* BaTa2S6 (P-31m): DFT-PBEsol energy of formation -1.20 eV/atom